compound	symmetry	case	theory	result
LaAgMo2O8	I-4	electrons	HSE06+SOC	absolute Seebeck coefficient S(T = 900 K) at doping level N = 1e+18 cm⁻³ -736 uV/K; absolute Seebeck coefficient S(T = 900 K) at doping level N = 1e+19 cm⁻³ -537 uV/K; absolute Seebeck coefficient S(T = 900 K) at doping level N = 1e+20 cm⁻³ -339 uV/K; absolute Seebeck coefficient S(T = 900 K) at doping level N = 1e+21 cm⁻³ -148 uV/K
triclinic VO₂	#2	600 K	r2SCAN+U	κ_L along a 2.2 W/m-K; lattice thermal conductivity κ_l in the b direction 3.0 W/m-K; κ_ph ∥ c 2.7 W/m-K
monoclinic CuBSeS	#9	-	r2SCAN	bandgap at 300 K computed with the r²SCAN functional 1.59 eV
monoclinic Cu₂HgSiSe₃S	#8	negative charge carriers (e⁻)	HSE06+SOC	absolute Seebeck coefficient S(T = 600 K) at doping level N = 1e+18 cm⁻³ -341 uV/K; absolute Seebeck coefficient S(T = 600 K) at doping level N = 1e+19 cm⁻³ -163 uV/K; absolute Seebeck coefficient S(T = 600 K) at doping level N = 1e+20 cm⁻³ -77 uV/K